Calculations on the thermal ALD cycle Ta(CH3O)5 → purge → Al(CH3)3 → purge for Al3Ta on the Al-terminated (110) surface of Al3Ta (doses: 10 Pa for 2 s then 100 Pa for 10 s, with 5 s purges) with a mean-field microkinetic model on RPBE//rev-vdW-DF2 (worse than guessing on published processes) (remark: this model missed its lab check; the model has no sink for the precursor's carbon, so any that stays limits growth; saturation is unsure, as dense layers rebuild the surface; the cycles deposit an excess of the co-reactant's metal, with solid Al2O3 favoured; the co-reactant alone keeps depositing its own metal) yield a net per-cycle Ta growth at 400 °C of 0.0057 atoms/nm².